Calculated properties

YPdBi2 [P4/nmm, tetragonal], (101)-oriented surface, thickness t = 8.2 Å / vdW-DF3-opt2 (remark: doubtful: it includes the strain energy of another functional's geometry) / γ_surf: 0.88 J m⁻²